Computed values

baddeleyite-type hafnium oxide, V_{O}-Lu_{Hf}, 3-fold Hf-coordinated O site, mean distance 2.08 Å, total magnetic moment 1 μB for q = 0 and 0 μB for q = -1 / r²SCAN (remark: the host also self-traps holes; such energies were too low in their lab check) / vertical emission energy for radiative hole capture at charge state -1 2.87 eV